CH2N adsorbed on Al/Cu-terminated θ-CuAl2(101); rev-vdW-DF2; shortest C–Al bond length between adsorbate and surface 2.05 Å; shortest N–Al bond length between adsorbate and surface 1.89 Å; longest C–H bond in the adsorbed species 1.11 Å; C–N bond length in the adsorbate 1.49 Å